Simulation summary

Within MEAM (force field), Li7Mg (Im-3m) is found to have a cell volume per atom of 20.7 Å³ per atom.